Computed values

Q: What does CHGNet 0.3.0+D3(BJ) (machine-learned potential) give for C8H18N2Te4 (No. 12) (remark: doubtful: it relaxed to a cell whose proportions differ from the given one's by over 8%)?
A: The volume is 12 Å³ per atom.

Task: estimate the DFT (PBEsol) result for Y3PdNiCuSi3 (P-6) (+2.4% biaxial strain in the (0001) plane, other dimensions held).
Answer: density of states within about 0.2 eV of the Fermi level 0.328 states/eV per atom, energy relative to the unstrained cell 14.22 meV/atom and mean in-plane stress, positive in tension 5.238 GPa

Task: estimate the mBEEF result for rutile vanadium dioxide ([110], [001] shear strain component = +1.5%).
Answer: computed band gap 0.0 eV
When unstrained VO2 (monoclinic) is measured, the band gap is 0.7 eV (semiconducting phase below 68 C).

Q: What does hybrid DFT (HSE06) give for NiV2MoO6 (No. 146) (remark: not the ground state)?
A: The net magnetic moment is 0.2 μB per atom.